First-principles data

[PET-OMAD-S (machine-learned potential)] Ca2N (dicalcium nitride) (space group #166), (11-20) slab, 3.6-Å-thick slab: E_surf = 0.51 J m⁻²
[vdW-DF] W3Ge2Si4 (space group #42), neutral W vacancy (next to 2 Ge and 8 Si), relative to the pure elements, supercell of 27 atoms (remark: doubtful: it includes the strain energy of another functional's geometry): energy of formation = 2.22 eV
[GGA-PBE] In2Ga3As5 (space group R3m), (11-20) surface, 6.2 Å film (remark: doubtful: it includes the strain energy of another functional's geometry): E_surf = 0.49 J m⁻²
[r²SCAN] In3PAsSb (space group #8): V/N = 29.6 A^3/atom
[PET-OMAD-S (machine-learned potential)] tantalum niobium nitride TaNbN2 (space group #187), (11-20) slab, 5.9-Å-thick slab: E_surf = 2.90 J m⁻²
[r²SCAN] C3Si5 (space group #160), (11-20) slab, 4.8-Å-thick slab: workfunction = 4.78 eV
[DFT-LDA] intermetallic TiCo2Al (space group #123), (110) slab, 8.3-Å-thick slab (remark: doubtful: it includes the strain energy of another functional's geometry): E_surf = 2.13 J m⁻²
[r²SCAN] hafnium tantalum ruthenium oxide HfTaRu2O8 (space group #12): ΔE_f = -2.33 eV/atom